{"formula": "carbon as an impurity at the asymmetrical 52.2° (3 -4 0)//(2 -11 10) boundary (Σ = 75) in RuAl with the CsCl structure", "case": "lowest-energy structure located, 4.5 solutes per nm²", "xc": "r²SCAN + Landauer transport", "remark": "this method missed its lab check on pure metals' clean boundaries; the solute changed the boundary's structure; a lower structure may exist", "excess specific resistance relative to the clean boundary [fΩ m²]": 0.58, "areal resistance [fΩ m²]": 1.92, "R̄ (incident from (3 -4 0) grain) [%]": 72.3, "R̄ (incident from (2 -11 10) grain) [%]": 72.4, "area-normalized Landauer conductance [×10¹⁵ S/m²]": 0.3763}
{"formula": "Mn-decorated Σ3(111)/[1-10] coherent twin GB in fcc-Cu", "case": "substitutional solute on the Cu site, 6.02 atoms nm⁻²", "xc": "r²SCAN + Landauer transport", "remark": "this method missed its lab check on pure metals' clean boundaries; the solute hardly binds there; the solute's site lies off the boundary plane; what a magnetic solute adds depends strongly on the functional; may not be converged", "excess specific resistance relative to the clean boundary [fΩ m²]": 0.17, "areal resistance [fΩ m²]": 0.195, "mean electron reflectivity [%]": 17.9, "area-normalized Landauer conductance [×10¹⁵ S/m²]": 0.9163}
{"formula": "Al at the (10-12)[1-210] symmetric tilt grain boundary in hcp Ru", "case": "substituting for Ru, 1.46 solute atoms per nm²", "xc": "PBEsol + Landauer transport", "remark": "the same calculation in r2SCAN missed its lab check on pure metals' clean boundaries; may not be converged", "excess specific resistance relative to the clean boundary [fΩ m²]": 0.017, "areal resistance [fΩ m²]": 0.561, "mean electron reflectivity [%]": 49.3, "area-normalized Landauer conductance [×10¹⁵ S/m²]": 0.8789}
{"formula": "Si substituting for Mo at the (112)[1-10] symmetric tilt grain boundary in C11b MoSi2", "case": "1.22 solute atoms per nm²", "xc": "LAK + Landauer transport", "remark": "the same calculation in r2SCAN missed its lab check on pure metals' clean boundaries; may not be converged; sensitive to the cell, as the crystal has few channels", "excess specific resistance relative to the clean boundary [fΩ m²]": 8.1, "areal resistance [fΩ m²]": 24.5, "mean electron reflectivity [%]": 74.0, "area-normalized Landauer conductance [×10¹⁵ S/m²]": 0.03024}
{"formula": "Si at the [1-10]-tilt Σ3 (111) symmetric grain boundary in bcc Mo", "case": "substitutional solute on the Mo site, 5.82 atoms nm⁻²", "xc": "r²SCAN + Landauer transport", "remark": "this method missed its lab check on pure metals' clean boundaries; may not be converged", "excess specific resistance relative to the clean boundary [fΩ m²]": 0.745, "areal resistance [fΩ m²]": 1.53, "mean electron reflectivity [%]": 64.9, "area-normalized Landauer conductance [×10¹⁵ S/m²]": 0.4244}
{"formula": "Si segregated at the fcc Rh Σ5 (210)[001] symmetric tilt GB", "case": "substitutional solute on the Rh site, 1.24 atoms nm⁻²", "xc": "r²SCAN + Landauer transport", "remark": "this method missed its lab check on pure metals' clean boundaries; may not be converged", "excess specific resistance relative to the clean boundary [fΩ m²]": 0.083, "areal resistance [fΩ m²]": 0.392, "mean electron reflectivity [%]": 48.1, "area-normalized Landauer conductance [×10¹⁵ S/m²]": 1.225}
{"formula": "Σ3 (112) symmetric tilt grain boundary about the [1-10] axis in CsCl-type NiAl, with W substituting for Ni", "case": "solute coverage of 1.24 nm⁻²", "xc": "PBEsol + Landauer transport", "remark": "the same calculation in r2SCAN missed its lab check on pure metals' clean boundaries; may not be converged", "excess specific resistance relative to the clean boundary [fΩ m²]": 0.326, "areal resistance [fΩ m²]": 0.607, "mean electron reflectivity [%]": 38.9, "area-normalized Landauer conductance [×10¹⁵ S/m²]": 0.6414}
{"formula": "S at the Σ3 (112)[1-10] symmetric tilt grain boundary in fcc Ir", "case": "substituting for Ir, 1.38 solute atoms per nm²", "xc": "PBEsol + Landauer transport", "remark": "the same calculation in r2SCAN missed its lab check on pure metals' clean boundaries; may not be converged", "excess specific resistance relative to the clean boundary [fΩ m²]": 0.041, "areal resistance [fΩ m²]": 0.604, "mean electron reflectivity [%]": 54.8, "area-normalized Landauer conductance [×10¹⁵ S/m²]": 0.9084}
{"formula": "Mn substituting for Cu at the (101)[010] symmetric tilt grain boundary in θ-CuAl2", "case": "4.34 solute atoms per nm²", "xc": "r²SCAN + Landauer transport", "remark": "this method missed its lab check on pure metals' clean boundaries; a lower structure of the clean boundary exists; the solute hardly binds there; the solute's site lies off the boundary plane; the functionals differ widely on the added resistance; what a magnetic solute adds depends strongly on the functional; the functionals differ on the solute's moment; may not be converged", "excess specific resistance relative to the clean boundary [fΩ m²]": 0.298, "areal resistance [fΩ m²]": 0.966, "mean electron reflectivity [%]": 48.6, "area-normalized Landauer conductance [×10¹⁵ S/m²]": 0.5025}
{"formula": "Si on the Ti sublattice at the (011) twin in C54 TiSi₂", "case": "solute coverage 0.88 nm⁻², axes a < b < c", "xc": "PBEsol + Landauer transport", "remark": "the same calculation in r2SCAN missed its lab check on pure metals' clean boundaries; may not be converged", "excess specific resistance relative to the clean boundary [fΩ m²]": 0.202, "areal resistance [fΩ m²]": 0.985, "mean electron reflectivity [%]": 37.6, "area-normalized Landauer conductance [×10¹⁵ S/m²]": 0.3815}